HSE06 predicts that Co2SnPb3 (Fmm2) has a V/N of 19.7 Å³/atom.